DFT results

| Crystal | Space group | Case | Functional | Result |
|---|---|---|---|---|
| VCr | Pm-3m | (310) surface | DFT (r2SCAN) | vacuum work function 3.71 eV |
| LaGeSe3 | P21/c | - | r2SCAN+rVV10 | calculated smallest valence-to-conduction band separation at the same k-point 1.96 eV |
| GeSiTi | C2/c | point defect Al_i | DFT (r2SCAN) | net cell magnetic moment change ΔM for one added Al atom 0.00 μB |
| Pt2S3 | R-3m | - | r2SCAN+D4 | formation energy per atom -0.40 eV per atom |
| CoGeTe | Pbca | (010) surface plane, treated as non-magnetic | DFT (r2SCAN) | specific surface energy 0.87 J/m² |
| CLu3Sn | Pm-3m | - | r2SCAN+rVV10 | calculated electronic band gap 0.00 eV |
| C3NbTi5 | C2/m | - | DFT (r2SCAN) | volume 13.5 A^3/atom |
| ZrVTc2 | Fm-3m | - | DFT (r2SCAN) | net spin moment 0.02 Bohr magnetons per atom |
| MnPRu | Pnma | - | DFT (r2SCAN) | volume 13.5 A^3/atom |
| BeGeN2 | Pna21 | - | DFT (r2SCAN) | volume 9.2 A^3/atom |
| BaAuO2 | C2/m | - | DFT (r2SCAN) | m*_DOS,e 6.85 m0; valence-band DOS effective mass 1.30 m0; smallest splitting between the lowest and next conduction bands near the conduction band minimum 1.29 eV; electron effective mass in the lightest direction 0.83 m0; largest principal value of the conduction-band effective mass tensor 3.99 m0; splitting between the spin-up and spin-down conduction band minima 0.00 eV |
| Mg8FeIn7F40 | C2 | - | DFT (r2SCAN) | G-modulus 38 GPa; modulus of elasticity 100 GPa |
| ScHf6N8 | Fm-3m | (100) surface | the study of adsorption in HSE06 (starting from r2SCAN's structures) | ΔE_ads(CO) at the HSE06 level -1.462 eV |
| HfPd6Ta | P63/mmc | (10-11) surface plane | DFT (r2SCAN) | specific surface energy 1.98 J/m² |
| GeNi2O4 | Fd-3m | - | hybrid DFT (HSE06) | net spin moment 0.00 Bohr magnetons per atom |
| perovskite IrO3Sr | - | (100) surface plane | DFT (r2SCAN) | E_ads(H) from r2SCAN -1.12 eV; r2SCAN-calculated adsorption energy E_ads for CH3 0.11 eV; r²SCAN adsorption energy difference ΔE_H − ΔE_CH3 -1.23 eV |
| olivine-type GeMg2S4 | - | - | DFT (r2SCAN) | crystal density 2.87 g/cm3; energy above the convex hull of competing phases -38 meV/atom; energy of cohesion 3.90 eV per atom |
| Cu2O4Si | I41/amd | - | DFT (r2SCAN) | calculated smallest valence-to-conduction band separation at the same k-point 1.67 eV |
| Al2GeN4Zn | Pmn21 | - | DFT (r2SCAN) | crystal density 4.73 g/cm3; energy above the convex hull of competing phases -3 meV/atom; energy of cohesion 4.94 eV per atom |
| Ti2Ge | P-62m | - | DFT-PBEsol | net spin moment 0.00 Bohr magnetons per atom |
| ordered Sn0.9375Ge0.0625H4 | P1 | (1-20) surface plane | r2SCAN+rVV10 | specific surface energy 0.09 J/m² |
| In6SnBr8 | R-3 | (10-14) surface | r2SCAN+rVV10 | specific surface energy 0.18 J/m² |
| Co2GaGe2 | P-3m1 | - | DFT (r2SCAN) | volume 13.4 A^3/atom |
| Co6LiY12 | Im-3 | - | DFT (r2SCAN) | formation energy per atom -0.04 eV per atom |